rhombohedral LaAlO3 [R-3c], interstitial Mo by r2SCAN -> Bader charge on Mo for defect charge state q = 0 0.72 e, Bader charge on Mo for defect charge state q = -1 0.52 e, Bader charge on Mo for defect charge state q = -2 0.13 e